Simulation summary

Compound & Space group & Case & Theory & Result \\
\hline
TiNbSi2 & Immm & +0.5% biaxial strain in the (001) plane & PBEsol & lattice constant a 3.554 Å; lattice constant b 4.497 Å; lattice constant c 7.466 Å; density 5.480 g/cm³; mean distance to the nearest neighbour 2.565 Å; shortest distance from Si to its first shell of neighbours 2.553 Å \\
Si$_5$C$_3$Ge$_2$ & #160 & - & PBEsol & lattice constant a 3.241 Å; lattice constant c 44.51 Å; density 3.958 g/cm³; mean distance to the nearest neighbour 1.990 Å; shortest distance from Ge to its first shell of neighbours 2.303 Å; longest distance from Ge to its first shell of neighbours 2.403 Å \\
GeSi2N4 & Pm & -1.6% uniaxial strain along [100] & PBEsol & lattice constant a 7.639 Å; lattice constant b 2.972 Å; lattice constant c 7.780 Å; density 3.984 g/cm³; mean distance to the nearest neighbour 1.751 Å; shortest distance from N to its first shell of neighbours 1.723 Å \\
ordered Sc$_{0.8}$In$_{0.2}$N & #12 & +2% biaxial strain in the (001) plane & r²SCAN & lattice constant a 10.84 Å; lattice constant b 3.283 Å; lattice constant c 7.853 Å; density 5.026 g/cm³; mean distance to the nearest neighbour 2.235 Å; shortest distance from In to its first shell of neighbours 2.295 Å \\
ZrHfSiO6 & P2 & +1.5% uniaxial strain along [010] & PBEsol & lattice constant a 5.667 Å; lattice constant b 6.481 Å; lattice constant c 5.698 Å; density 3.507 g/cm³; mean distance to the nearest neighbour 1.768 Å; shortest distance from Si to its first shell of neighbours 1.631 Å \\
GeSi11 & Cm & - & PBE & lattice constant a 12.89 Å; lattice constant b 3.889 Å; lattice constant c 10.99 Å; density 2.543 g/cm³; mean distance to the nearest neighbour 2.372 Å; β of the conventional cell 115.2 ° \\
WTaS$_4$ & - & free-standing 2D crystal, -1.5% uniaxial strain in its plane, at right angles to a shortest lattice vector & PBEsol & lattice constant a 3.244 Å; lattice constant b 5.529 Å; mean distance to the nearest neighbour 2.409 Å; height between the outermost atoms 3.132 Å; shortest distance from Ta to its first shell of neighbours 2.434 Å; longest distance from Ta to its first shell of neighbours 2.443 Å \\
AlB$_5$N$_6$ & #187 & - & PBE+D3(BJ) & lattice constant a 2.643 Å; lattice constant c 20.21 Å; density 2.242 g/cm³; mean distance to the nearest neighbour 1.526 Å \\